DFT results

reaction CoCp(CO)2(g) + 12 H2O(g) → Co(s) + 7 CO2(g) + 29/2 H2(g) | RPBE//rev-vdW-DF2 (remark: this method missed its lab check, putting depositions too far uphill) | reaction energy (electronic): 3.68 eV | free energy of reaction, ΔGr, at 200 °C and a partial pressure of 1 bar for each gas: -2.91 eV | free energy of reaction, ΔGr, at 300 °C and a partial pressure of 1 bar for each gas: -3.76 eV | free energy of reaction, ΔGr, at 400 °C and a partial pressure of 1 bar for each gas: -4.65 eV
reaction consuming 5 TiCl4(g) and 13 SiH3N(CH3)2(g) and releasing 13 CH3NCH2(g), 10 SiCl2(g) and 26 H2(g) per Ti5Si3(s) formed | RPBE//rev-vdW-DF2 (remark: this method missed its lab check, putting depositions too far uphill) | reaction energy (electronic): 31.91 eV | free energy of reaction, ΔGr, at 200 °C and a partial pressure of 1 bar for each gas: 9.10 eV | free energy of reaction, ΔGr, at 300 °C and a partial pressure of 1 bar for each gas: 5.08 eV | free energy of reaction, ΔGr, at 400 °C and a partial pressure of 1 bar for each gas: 1.02 eV